First-principles data

Formula; Symmetry; Method; ρ_calc [g/cm³]; E_hull (compound itself excluded from the hull) [meV/atom]; E_coh [eV/atom]
tetragonal Sr₄As₂O; I4/mmm, No. 139; r2SCAN meta-GGA; 4.46; -41; 4.10